Calculated properties

amorphous ternary oxide containing gallium and zinc in a mole ratio of 1 to 5, Zn atom (bonded to 3 O and 1 H; to 4 O without the defect; 1.61 Å from the defect) at an O vacancy holding one H (charge +1; as H on metal; the missing O was bonded to 4 Zn; nearest metals Zn at 1.6 Å, Zn at 2.0 Å, Zn at 2.1 Å, Zn at 2.9 Å and Zn at 3.5 Å); LAK on r2SCAN geometries (remark: such values missed their lab check; a learned potential made the glass); ⁶⁷Zn C_Q: -24.2 MHz
amorphous In-Zn oxide (In:Zn = 1:5), Zn atom (bonded to 4 O; 3.58 Å from the defect) at an O vacancy holding two H (charge +2; as one H on metal and a hydroxyl; the missing O was bonded to 2 In and 2 Zn; nearest metals Zn at 1.9 Å, Zn at 1.9 Å, In at 2.6 Å, In at 2.9 Å and Zn at 3.3 Å); HSE06 on r2SCAN geometries (remark: such values missed their lab check; a learned potential made the glass); ⁶⁷Zn C_Q: 30.6 MHz
amorphous ternary oxide containing gallium and zinc in a mole ratio of 1 to 2, Zn atom (bonded to 4 O at 1.84 to 2.17 Å), defect-free, melt-quenched sample 3; r2SCAN (remark: such values missed their lab check; a learned potential made the glass); ⁶⁷Zn C_Q: -28.3 MHz; electric field gradient asymmetry parameter: 0.87
amorphous Ga-Zn oxide (Ga:Zn = 1:1), Zn atom (bonded to 4 O at 1.90 to 2.15 Å), defect-free, quenched sample 3; HSE06 on r2SCAN geometries (remark: such values missed their lab check; a learned potential made the glass); ⁶⁷Zn C_Q: -30.2 MHz